A neutral Ga vacancy defect (Vac_Ga) (site 1 of 3) in tetragonal Sc₂RhGa₈ (space group P4/mmm) (33-atom simulation cell, with respect to the elemental phases) was studied in r²SCAN+D3(BJ)-ATM, where its formation energy equals 0.8 eV.